Computed values

| Compound | Symmetry | Case | Method | Result |
|---|---|---|---|---|
| monoclinic In$_{4}$SSe | C2/m, No. 12 | +2% biaxial strain in (001), no Poisson relaxation | HSE06 hybrid DFT | N(E) within ~0.2 eV of E$_{F}$ 0.236 states/eV per atom; elastic strain energy 3.054 meV atom⁻¹; avg. in-plane stress (+ = tension) 0.820 GPa |
| tetragonal Hf$_{2}$GeSb$_{3}$ | P$\bar{4}$m2, No. 115 | - | HSE06 hybrid DFT | N(E) within ~0.2 eV of E$_{F}$ 0.254 states/eV per atom |
| hexagonal CoMoN$_{2}$ | P6$_{3}$mc, No. 186 | - | PBEsol+SOC | N(E) within ~0.2 eV of E$_{F}$ 0.934 states/eV per atom; largest atomic spin magnetic moment 2.045 μ_B; magnitude of the largest atomic orbital magnetic moment 0.143 μ_B |
| cubic Re$_{2}$CoGa | F$\bar{4}$3m, No. 216 | in the Mn$_{2}$CoGa lattice | r2SCAN meta-GGA | N(E) within ~0.2 eV of E$_{F}$ 0.230 states/eV per atom; ⟨v$_{F}$⟩ 4.024 10⁵ m/s; spin polarisation near the Fermi level 37.27 %; largest atomic spin magnetic moment 1.553 μ_B |